Computed values

r2SCAN gives MnCo6In5 (Cmmm) a mean Bader charge (Mn) of 0.56 e, a mean Bader charge (Co) of -0.30 e and a mean Bader charge (In) of 0.25 e.
r2SCAN gives rhombohedral Hf2InN (R3m) (remark: metallic, and in good metals electrons carry most of the heat) an electronic thermal conductivity by Wiedemann Franz at 300 K of 30 W/(m K), a bulk over shear modulus of 1.57, a longitudinal sound speed of 4.87 km/s, a transverse sound speed of 2.86 km/s, a mean sound speed of 3.17 km/s, a Debye temperature of 369 K and a minimum lattice thermal conductivity of 0.90 W/(m K).
r2SCAN predicts that tetragonal HfPtAu (P4/nmm) has a nearest neighbours (Hf–Pt) of 2.77 Å and a nearest neighbours (Pt–Au) of 2.81 Å.
r2SCAN predicts that orthorhombic Nb3W2Mo (Cmmm) has a width of hyperbolic range of 0.00 eV and a mean interband ε2 from 800 to 2500 nm of 29.
HSE06 gives monoclinic CuMnTe4 (P2/m) a calculated band gap of 0.00 eV.
r2SCAN+rVV10 predicts that triclinic Sb2CNS3F11 (P-1) has an energy of formation of -1.75 eV per atom.
r2SCAN predicts that orthorhombic CaAgAuAl2 (Imm2) has a calculated band gap with spin-orbit coupling of 0.00 eV.
r2SCAN predicts that orthorhombic LaY2In2 (Cmcm) has a resistivity times mean free path along worst axis of 74.8 ×10⁻¹⁶ Ω m².
r2SCAN+rVV10 predicts that monoclinic PbSn3S4 (Pm) has an energy of formation of -0.54 eV per atom.
r2SCAN+rVV10 predicts that C16H18O2 (P21/c) has a mean Bader basin volume (C) of 9.9 Å³, a mean Bader basin volume (H) of 6.6 Å³ and a mean Bader basin volume (O) of 14.0 Å³.
r2SCAN predicts that hexagonal Nb4AuC2O (P-6m2) has a permittivity at 633 nm (ε1) of -5.4 and a permittivity at 633 nm (ε2) of 21.
r2SCAN gives tetragonal Li14MgSi4 (I-42d) an energy above hull of 0.0 meV/atom, a cohesive energy of 2.51 eV/atom and a density of 1.28 g/cm³.
r2SCAN+U gives monoclinic Ba3Mn2TaO9 (C2/m) a largest spin moment within a sphere of 3.09 μB.
r2SCAN gives rhombohedral CaSc2PaS6 (R3) a net moment of 0.10 μB per atom.
r2SCAN gives BaCa2MgIn4 (R-3m) an interband ε2 (3 eV) of 6.6 and an interband ε2 (5 eV) of 3.5.
r2SCAN+U predicts that Ca3Mn2WO9 (P21/c) has a magnetisation of 0.54 T.